First-principles data

compound; space group; system; method; remark; axial hyperfine parameter b of ⁹¹Zr (defined by A∥ = a + 2b) [MHz]
m-zirconium(IV) oxide; -; substitutional scandium impurity at the zirconium site (ScZr), charge 0, spin 1/2, about C1 symmetry, nucleus: Zr with 7 O at 2.04 to 2.24 Å, 2.17 Å from the atom with the most spin; DD-PBE0 on HSE06 geometries; "a lower, rearranged state exists; the isotropic part lacks core polarization"; 0.56
HfZrO4 (hafnium zirconate); Pc, No. 7; substitutional nitrogen impurity at the oxygen site adjacent to a substitutional nitrogen impurity at the oxygen site (NO–NO), polar orthorhombic phase, Hf and Zr in alternate (001) planes, charge -1, spin 1/2, on the O site with 2 Hf and 1 Zr at a mean 2.11 Å and the O site with 2 Hf and 2 Zr at a mean 2.19 Å, about C1 symmetry, nucleus: Zr with 5 O at 2.06 to 2.29 Å and 2 N at 2.09 to 2.21 Å, 2.21 Å from the atom with the most spin; r²SCAN on HSE06 geometries; "this charge is never the stable one; the isotropic part lacks core polarization; in a test radical the isotropic part was over 25% off the all-electron value"; -0.23